DFT results

Formula  Space group  System  Method  Remark  Result
Hf2ZrTiO8  Cmm2, orthorhombic  -3% axial strain in the [100] direction  DFT-HSE06  -  theoretical band gap Eg 4.21 eV
GaSe  -  free-standing 2D crystal  PET-OMat-S (machine-learned potential)  -  average in-plane Young's modulus of the sheet 58.92 N/m
MoWTe4  -  sheet  DFT-r2SCAN  -  ionization potential (IP) 4.91 eV
MnRhAsBi  P3m1, trigonal  -  PET-OMat-S (machine-learned potential)  without LO-TO splitting  ω_max(Γ) 228 cm^-1
VRuS4  P21/c, monoclinic  under 5 GPa  DFT-PBE  -  lattice parameter a 5.700 Å; unit-cell edge length b 5.683 Å; c 5.686 Å; volumetric mass density 5.054 g/cm³; ⟨dNN⟩ 2.251 Å; V-site bond length averaged over the 6 nearest neighbours 2.419 Å
BaSc2ZrO6  P4/mmm, tetragonal  -  DFT-PBEsol  -  volume per atom 12.7 Å3/atom
Cu6InSn  P4/mmm  +0.5% biaxial strain in the (001) plane  DFT-PBE  -  volume per atom 14.6 Å3/atom
NbTi3O8  C2/m, monoclinic  -  DFT (LDA)  -  maximum atom-resolved spin moment 0.000 Bohr magnetons